Calculated properties

(2×1) Si0.5Ge0.5(100) with one chlorine atom chemisorbed on each atom of the surface dimers, etch step H(g) → H (on the site's neighbour Si), with the surface's Ge-Si parted (the first reaction of H• near the Ge-Si back bond of (*Si)2(*SiCl)GeCl), near the site: one Si that starts bonded to Si at 2.34, Ge at 2.39, Ge at 2.40 and Ge at 2.40 Å, 1.22 nm² cell
functional: r²SCAN+rVV10
remark: one random arrangement of the alloy
equilibrium length of the product's new Si-H bond: 1.51 angstrom